First-principles data

vdW-DF2 run on Li4Cl3Br [Cmmm], -2% uniaxial strain along [100] finished: lowest ω_opt(Γ) (< 0 if imaginary) = 88.17 cm-1
LAK run on AlCuRh [P3m1], P = 9 GPa finished: average volume per atom = 13 Å³ per atom